First-principles data

cubic Pd$_2$La (space group Fd$\bar{3}$m) was studied in r²SCAN, where its crystal density equals 9.727 g/cc, its average nearest-neighbor distance equals 2.928 Å, its unit-cell parameter a equals 7.832 Å and its ⟨d$_{NN}$⟩ (Pd site, 6-fold coordination) equals 2.769 Å.
tetragonal CdGeSe$_2$ (space group P4/mmm) was studied in r²SCAN, where its crystal density equals 6.302 g/cc, its average nearest-neighbor distance equals 2.824 Å, its unit-cell parameter a equals 3.994 Å, its length of lattice vector c equals 5.665 Å and its ⟨d$_{NN}$⟩ (Ge site, 6-fold coordination) equals 2.827 Å.
YRhNi (space group Imma) was studied in r²SCAN, where its crystal density equals 8.505 g/cc, its average nearest-neighbor distance equals 2.684 Å, its unit-cell parameter a equals 5.001 Å, its b lattice parameter equals 5.377 Å, its length of lattice vector c equals 7.275 Å and its ⟨d$_{NN}$⟩ (Y site, 16-fold coordination) equals 3.069 Å.
Within r²SCAN, cubic In$_2$Co$_6$CN (space group Fm$\bar{3}$m) is found to have a crystal density of 8.991 g/cc, an average nearest-neighbor distance of 2.073 Å, a unit-cell parameter a of 7.664 Å, an average distance between N and its 6 nearest neighbours of 1.913 Å and an average distance between C and its 6 nearest neighbours of 1.919 Å.
tetragonal MgLaBa$_{10}$ (space group I4/mmm) was studied in GGA-PBEsol, where its crystal density equals 4.095 g/cc, its average nearest-neighbor distance equals 4.007 Å, its unit-cell parameter a equals 6.380 Å, its length of lattice vector c equals 30.61 Å and its ⟨d$_{NN}$⟩ (Mg site, 8-fold coordination) equals 3.785 Å.
Within GGA-PBEsol, tetragonal SnGe$_7$ (space group I$\bar{4}$2m) is found to have a crystal density of 6.673 g/cc, an average nearest-neighbor distance of 2.649 Å, a unit-cell parameter a of 7.338 Å, an average distance between Sn and its 6 nearest neighbours of 2.855 Å and an average distance between Ge and its 6 nearest neighbours of 2.753 Å.
cubic Mg$_4$Sr$_3$Ba (space group Im$\bar{3}$m) was studied in GGA-PBEsol, where its crystal density equals 2.854 g/cc, its average nearest-neighbor distance equals 3.609 Å, its unit-cell parameter a equals 8.334 Å, its average distance between Ba and its 8 nearest neighbours equals 3.609 Å and its average distance between Sr and its 8 nearest neighbours equals 3.609 Å.
Within GGA-PBEsol, tetragonal MoNb$_7$Al$_4$ (space group I4/mmm) is found to have a crystal density of 7.107 g/cc, an average nearest-neighbor distance of 2.792 Å, a unit-cell parameter a of 4.797 Å, a length of lattice vector c of 17.34 Å and a ⟨d$_{NN}$⟩ (Al site, 8-fold coordination) of 2.788 Å.
Within r²SCAN, rhombohedral PbIn$_2$Au$_2$Sb (space group R3m) is found to have a crystal density of 10.27 g/cc, an average nearest-neighbor distance of 2.879 Å, a unit-cell parameter a of 4.669 Å, a length of lattice vector c of 24.47 Å and a ⟨d$_{NN}$⟩ (Pb site, 4-fold coordination) of 3.003 Å.
Within HSE06+D3, trigonal Li$_2$TeI$_6$ (space group P$\bar{3}$1m) is found to have a crystal density of 4.613 g/cc, an average nearest-neighbor distance of 2.940 Å, a unit-cell parameter a of 7.283 Å, a length of lattice vector c of 7.076 Å and a ⟨d$_{NN}$⟩ (Li site, 6-fold coordination) of 2.968 Å.
orthorhombic NiCoMn$_2$Y$_2$Ge$_4$ (space group C222) was studied in r²SCAN, where its crystal density equals 6.870 g/cc, its average nearest-neighbor distance equals 2.559 Å, its unit-cell parameter a equals 5.657 Å, its b lattice parameter equals 10.52 Å, its length of lattice vector c equals 5.652 Å and its ⟨d$_{NN}$⟩ (Ni site, 4-fold coordination) equals 2.437 Å.
tetragonal Pt$_3$YP (space group I4mm) was studied in r²SCAN, where its crystal density equals 13.52 g/cc, its average nearest-neighbor distance equals 2.425 Å, its unit-cell parameter a equals 3.982 Å, its length of lattice vector c equals 10.92 Å and its ⟨d$_{NN}$⟩ (Y site, 16-fold coordination) equals 3.207 Å.
Within r²SCAN, trigonal VMo$_3$Hf$_2$C$_6$ (space group P3m1) is found to have a crystal density of 9.888 g/cc, an average nearest-neighbor distance of 2.182 Å, a unit-cell parameter a of 3.120 Å, a length of lattice vector c of 15.29 Å and a ⟨d$_{NN}$⟩ (Mo site, 6-fold coordination) of 2.197 Å.
trigonal Nb$_5$Ta$_4$ (space group P$\bar{3}$m1) was studied in r²SCAN, where its crystal density equals 12.18 g/cc, its average nearest-neighbor distance equals 2.834 Å, its unit-cell parameter a equals 4.680 Å, its length of lattice vector c equals 8.539 Å and its average first-shell bond length around the Nb site equals 2.961 Å.
Within r²SCAN, hexagonal TiHf$_3$C$_2$N$_2$ (space group P$\bar{6}$m2) is found to have a crystal density of 11.39 g/cc, an average nearest-neighbor distance of 2.236 Å, a unit-cell parameter a of 3.143 Å, a length of lattice vector c of 10.83 Å and a ⟨d$_{NN}$⟩ (Ti site, 6-fold coordination) of 2.202 Å.
monoclinic TiZr$_3$Si$_4$ (space group Cm) was studied in r²SCAN, where its crystal density equals 5.302 g/cc, its average nearest-neighbor distance equals 2.558 Å, its unit-cell parameter a equals 7.440 Å, its b lattice parameter equals 7.448 Å, its length of lattice vector c equals 5.246 Å and its angle β between the conventional lattice vectors a and c equals 110.8 °.